| crystal | space group | system | functional | remark | result |
|---|---|---|---|---|---|
| BAs | F-43m | under a constant hydrostatic pressure of 4 GPa, in tension along [111], other stresses relaxed, stress and strain counted from the hydrostatic state | RPBE | - | true tensile stress (at 1% tensile strain) 3.25 GPa; true tensile stress (at 2.5% tensile strain) 7.84 GPa; true tensile stress (at 5% tensile strain) 14.7 GPa; true tensile stress (at 7.5% tensile strain) 20.4 GPa; true tensile stress (at 10% tensile strain) 24.8 GPa; true tensile stress (at 12.5% tensile strain) 27.9 GPa |
| Si–N bond cleavage in the silicon nitride cluster model Si(NH2)(OH)2-N(SiH3)2 by HF with H3PO4 in aqueous solution | - | 1 M pre-complexed etchant, +3 explicit H2O, associative route | B3LYP-D4/C-PCM | this method missed its lab check; probably overstates the barrier, as another protonated group would leave first; ωB97M-V's Si-N barriers are far below those from measured etch rates | Gibbs energy rise at 25 °C (between the two points that set ωB97M-V's barrier) 11.0 kJ/mol |
| 2H-aluminium nitride | - | point defect Tc_Al, charge +1, spin 1/2, about Cs symmetry, nucleus: Tc with 4 N at 1.90 to 2.07 Å, part of the defect and with the most spin | DD-PBE0 on HSE06 geometries | transition-metal guests' couplings missed their lab check; the orbital term is left out, and may be large | isotropic ⁹⁹Tc hyperfine coupling a -295 MHz; axial ⁹⁹Tc hyperfine coupling b (A∥ = a + 2b) 113 MHz |
| the reaction SiBrI3* → SiBrI2* + I* on Mo/Si-terminated tetragonal MoSi2(110) | - | - | rev-vdW-DF2 | this method missed its lab check; the barrier may be too low, as DFT didn't follow the whole path | activation barrier from the adsorbed reactant 0.31 eV; energy of the transition state relative to the gas-phase reactant -2.88 eV |
| AbbA AbbA-stacked parallel bilayer GaS | - | biaxial strain of -4%, stacking sequence read from the bottom up, capital letters denote anions | r2SCAN+rVV10 | not checked against measurements | energy relative to AbbA BccB stacking 53.60 meV per unit cell; interlayer spacing between the facing atomic planes 3.784 Å |
| sapphire (aluminum(III) oxide) | - | (Ge_Al + Ga_Al) complex, charge -1, atom: Ga with 6 O at 1.95 to 2.00 Å, part of the defect | r2SCAN ΔSCF | such values missed their lab check, which had only other elements | core-level Ga 2p binding-energy shift (relative to Ga on Al's site at charge 0) -0.71 eV; initial-state part of the Ga 2p shift (relative to Ga on Al's site at charge 0) -0.70 eV; final-state (screening) part of the Ga 2p shift (relative to Ga on Al's site at charge 0) -0.01 eV |
| clean TiN(100) | - | C atom (in C2H5; bonded to 3 H and C) of the adsorbed product of the step ZnEt2 → ZnEt* + Et*, coverage = 0.86/nm2 | r2SCAN ΔSCF on r2SCAN+rVV10 geometries | its lab check passed, but had no case like this; the product may have lower forms | core-level C 1s binding energy (from the Fermi level, calibrated to one measured line) 284.99 eV |
| hydroxylated monoclinic ZrO2 (-111) facet with 4.5 μ-OH groups per nm² | - | surface Zr atom (bonded to 6 O, and to N of the adsorbate; 1.3 Å below the adsorbate-free surface's top heavy atom) beside intact adsorbed BuNH2, coverage = 0.75/nm2 | PBEsol ΔSCF on r2SCAN+rVV10 geometries | its lab check passed, but had no case like this; a bond of the surface opens; less sure for a transition metal in a compound | core-level Zr 3d5/2 binding-energy shift (relative to the substrate's own line) 0.18 eV |
| gallium monophosphide | F-43m, cubic | recoiling P atom, 144-atom simulation box at 0 K, one trajectory at recoil energy 20.6 eV, 4 bonded Ga neighbours, knock-on along [-0.2 -1 -0.57] at 29° to the direction towards one of them, Ga atom 2.1 Å forward along the recoil axis and 1.1 Å off it | r2SCAN molecular dynamics | may be off, as a trajectory didn't conserve energy well | kinetic energy of the struck atom (at 38.06 fs) 4.08 eV; kinetic energy of the struck atom (at 58.69 fs) 0.54 eV; kinetic energy of the struck atom (at 85.79 fs) 0.70 eV; kinetic energy of the struck atom (at 130.67 fs) 0.05 eV; kinetic energy of the struck atom (at 192.72 fs) 0.52 eV; kinetic energy of the struck atom (at 289.4 fs) 0.51 eV |
| bixbyite yttrium sesquioxide | - | (H_i + V_Y) complex, charge -1, spin 1/2, on the Y site with 6 O at a mean 2.28 Å, about C1 symmetry, nucleus: Y with 6 O at 2.12 to 2.39 Å, 2.39 Å from the atom with the most spin | r2SCAN on HSE06 geometries | this charge is never the stable one | net spin on the atom (in its Voronoi cell) -0.008 electrons |
| gas-phase formation of Ga(C2H5)2(CH3S) and C2H6 from Ga(C2H5)3 and CH3SH by protonolysis | - | - | ωB97X-D3(BJ) | - | Ga-S distance (new bond in the first product) 2.20 Å; Ga-S Mayer bond order (new bond in the first product) 1.16; Hirshfeld charge on the Ga in the first product 0.45 e; H-C distance (new bond in the second product) 1.10 Å; H-C Mayer bond order (new bond in the second product) 0.98 |
| Ga-Zn-O in the amorphous phase (Ga:Zn at. ratio 2:1) | - | Zn atom (with a share of the trapped electrons; neighbours O at 1.96, 2.00 and 2.05 Å; nearest metal Ga at 2.49 Å; 1.58 Å from the defect) at an O vacancy (charge 0; the missing O was bonded to 2 Ga and 1 Zn; nearest metals Ga at 1.5 Å, Ga at 1.6 Å, Zn at 1.6 Å, Zn at 3.7 Å and Ga at 3.8 Å) | LAK ΔSCF on r2SCAN geometries | not checked against measurements; a learned potential made the glass | core-level Zn 2p binding-energy shift (relative to its element's mean in the defect-free film) 0.37 eV |
| gaseous In(allyl) | - | name: (allyl)indium | G0W0@ωB97X-D3(BJ)//ωB97X-D3(BJ) | a structure keeps a stray imaginary mode | binding energy of occupied level 1 (counted from the highest, with levels of like energy grouped) 7.5 eV |
| crystalline BP (F-43m) containing 6.25 Se_P impurities per hundred P sites (2.7×10²¹ cm⁻³) | - | periodic dopants in charge state q = 0, undoped lattice parameters from r2SCAN, w/o SOC | TASK on r2SCAN geometries | the same calculation in HSE06 missed its lab check | Fermi level above the valence band edge 1.946 eV; optical effective mass of the electrons 0.425 m_e; unscreened plasma energy 2.95 eV |
| reaction Zr(N(CH3)2)* + H* → Zr* + HN(CH3)2* on Al-terminated D023-ZrAl3(110) | - | - | optB88-vdW//rev-vdW-DF2 | the same calculation in rev-vdW-DF2 missed its lab check | activation barrier from the separately adsorbed reactants 2.17 eV |
| H diffusion along the coincidence interface of Mo(110) with two sheets of graphene | - | 16 surface cells on 22 of graphene, rotated 6.2°, with graphene strained by -0.1% and -2.6% | RPBE+D4 | the same calculation in r2SCAN missed its lab check; an idealized interface; its electronic state is unsure; its dispersion energy is unsure | migration barrier of the interstitial H (along [-111]) 0.27 eV; migration barrier of the interstitial H (along [1-12]) 0.27 eV |
| the transition state for diffusion of O into the Si-terminated IrSi(011) surface | - | axes b < a < c, the most weakly bound atom of an adsorbed layer of 5.1 O atoms/nm² (4 per cell), with the others left on the surface, between its most stable site up to 2.15 Å deep and that 2.15 to 4.3 Å deep | rev-vdW-DF2 | the layer reconstructs the surface, and other reconstructions may be lower; a whole plane shifted sideways, so it may depend on the slab's size; the saddle leads to a state with a displaced host atom; the saddle leads to a state with another adatom moved | strain energy of the host lattice (in the cell, from all its O atoms together) 4.37 eV |
| wurtzite GaN | P63mc | Li on Ga's site next to Si on Ga's site, charge +1, spin 1, about C1 symmetry, nucleus: Ga with 4 N at 1.92 to 1.95 Å, 1.95 Å from the atom with the most spin | PBEsol on HSE06 geometries | the isotropic part lacks core polarization | isotropic ⁶⁹Ga hyperfine coupling a -36.3 MHz; axial ⁶⁹Ga hyperfine coupling b (A∥ = a + 2b) 1.10 MHz |
| the reaction CH2* → CH* + H* on Al/Cu-terminated θ-CuAl2(101) | - | - | r2SCAN+rVV10//rev-vdW-DF2 | not checked against measurements | reaction energy (each species adsorbed separately) 0.26 eV |
| niobium disilicide | P6222, hexagonal | dissolved V, chemical-potential range limited by precipitation of the pure elements or by vacancies forming spontaneously, without other compounds as competing phases | optB86b-vdW on r2SCAN geometries | not checked against measurements | equilibrium activation energy of diffusion as an interstitial, from its most stable site (Nb-rich) 3.86 eV; equilibrium activation energy of diffusion as an interstitial, from its most stable site (Si-rich) 5.45 eV |
| a single Cr adatom on Ta(110) | - | - | transition-state theory on RPBE with r2SCAN+rVV10's prefactor | the same calculation in r2SCAN+rVV10 missed its lab check on barriers | rate per path of hopping in the easiest direction (25 °C) 2.4e+07 s⁻¹; rate per path of hopping in the easiest direction (100 °C) 2.3e+08 s⁻¹; rate per path of hopping in the easiest direction (250 °C) 3e+09 s⁻¹; rate per path of hopping in the easiest direction (400 °C) 1.3e+10 s⁻¹ |
| splitting of chemisorbed CH3N into adsorbed CH3 and a nitrogen adatom on Al-terminated NiAl(100) | - | - | r2SCAN+rVV10//rev-vdW-DF2 | the same calculation in rev-vdW-DF2 missed its lab check | activation barrier from the adsorbed reactant 1.67 eV |
| MoI4 + Si2H6 → Mo(SiH3)2I4 (gas phase, oxidative addition) | - | - | ωB97M-V//ωB97X-D3(BJ) | this method missed its lab check on transition metals' reaction enthalpies; a species has a lower, rearranged form | reaction enthalpy at 298 K 116.5 kJ/mol; Gibbs energy of reaction at 100 °C and 1 bar 185.2 kJ/mol; Gibbs energy of reaction at 200 °C and 1 bar 203.4 kJ/mol; Gibbs energy of reaction at 300 °C and 1 bar 221.5 kJ/mol; Gibbs energy of reaction at 400 °C and 1 bar 239.3 kJ/mol |
| aqueous cleavage of the Si-Sb bond of Si(OH)3-SbH2 (a cluster model of antimony-doped silicon) by HF | - | with 3 extra explicit water molecules and 1 M etchant, via an associative route | LC-ωPBE-D3(BJ)/SMD//B3LYP-D4 | this method missed its lab check; the change with temperature is unreliable | log10 of the Eyring rate per bond in s⁻¹ (80 °C, 1 mol/L of etchant) 2.5 |
| the reaction Hacac* → acac* + H* on CoSi2(110) | - | Hacac: acetylacetone (enol), acac: acetylacetonate | non-spin-polarized r2SCAN+rVV10//rev-vdW-DF2 | the same calculation in rev-vdW-DF2 missed its lab check; these minima needn't be the lowest | forward barrier from the local minimum just before the transition state 0.446 eV; reverse barrier from the local minimum just after the transition state 1.023 eV |
| 6-fold site of α-AlF3(01-12) | - | reaction Al(hfac)* + F* + Hhfac(g) → Al(hfac)2* + HF(g) at a top Al atom (originally bonded to 6 F), surface area of 1.92 nm² per cell | rev-vdW-DF2//r2SCAN+rVV10 | not checked against measurements; a state may be metastable | reaction energy of the ligand's uptake 0.37 eV |
| bilayer of SnSSe (S-Sn-Se from the bottom) in AbC BcA stacking | - | stacking sequence read from the bottom up, capital letters denote anions | HSE06 on r2SCAN+rVV10 geometries | not checked against measurements | calculated band gap 1.3 eV |
| missing Si atom near the interface of pseudomorphic Si on Si0.75Ge0.25(001) | - | 2.0 Å into the Si from interface 1, at a site bonded to 4 Si | HSE06 | one site in one model | net spin moment (charge state +1) 1 μB; shortest distance across the vacancy, Si-Si (charge state +1) 3.01 Å; largest Hirshfeld spin of one atom, on Si (charge state +1) 0.45 μB |
| Bi segregated at the Σ9 (114)[1-10] symmetric tilt grain boundary in bcc Mo | - | Mo substitutional site, 1.9 Å off the boundary plane, 1 solute/0.84 nm² | r2SCAN | this method missed its lab check | segregation energy from a substitutional site in bulk Mo (negative if bound) -1.13 eV |
| AcOH-assisted H₂O cleavage of the Si-N bond of Si(NHSiH3)2F-NHSiH3 in water (Si₃N₄ cluster model) | - | with 3 extra explicit water molecules and 1 M etchant, via an associative route | LC-ωPBE-D3(BJ)/SMD//B3LYP-D4 | this method missed its lab check | Gibbs energy of the fourth transition state relative to the separated reactants (Si-N breaks, 25 °C) 19.8 kJ/mol; Gibbs energy of the product complex relative to the separated reactants (25 °C) -7.9 kJ/mol |
| tantalum(III) nitride | Fm-3m, cubic | free-standing 3.08 nm thick (100) film, 14-monolayer film, J ∥ [001], 300 K | RPBE on rescaled r2SCAN geometries | not checked against measurements; partly reconstructed from the ideal cut | ballistic conductance per width (Fermi level shifted by -0.2 eV) 48.3 G₀/nm; ballistic conductance per width (Fermi level shifted by -0.1 eV) 50.2 G₀/nm; ballistic conductance per width (Fermi level shifted by +0.1 eV) 50.9 G₀/nm; ballistic conductance per width (Fermi level shifted by +0.2 eV) 50.6 G₀/nm |
| m-hafnium(IV) oxide | - | point defect P_O, 1×10²⁰ cm⁻³ defects of net charge +1, phosphorus displaced on relaxation to a quasi-interstitial position by the empty threefold oxygen site, scattering by free electrons and holes omitted | r2SCAN + T-matrix and Boltzmann transport | this method missed its lab check on dopants that give free carriers; the host's anharmonic force constants fit less well than usual | mean phonon-defect scattering rate from the mass change alone (1.5 THz) 0.0093 ns⁻¹; mean phonon-defect scattering rate from the mass change alone (2 THz) 0.029 ns⁻¹; mean phonon-defect scattering rate from the mass change alone (3 THz) 0.22 ns⁻¹; mean phonon-defect scattering rate from the mass change alone (4 THz) 2.1 ns⁻¹; mean phonon-defect scattering rate from the mass change alone (6 THz) 14 ns⁻¹; mean phonon-defect scattering rate from the mass change alone (8 THz) 27 ns⁻¹ |